First-principles data

Calculations on SiH(NMe2)3 adsorbed on bare Cu(111) (molecularly adsorbed at 1.14 per nm²) with r2SCAN+rVV10 yield a shortest bond from adsorbate H to surface Cu of 1.70 Å, a largest change in Si-H bond length on adsorption of 0.082 Å and a largest change in Si-N bond length on adsorption of -0.015 Å.